Calculated properties

Heusler Co2AlTi / rSCAN (remark: doubtful: it includes the strain energy of another functional's geometry) / ΔE_mix vs. Pm-3m TiCo and Pm-3m AlCo -206.6 meV/atom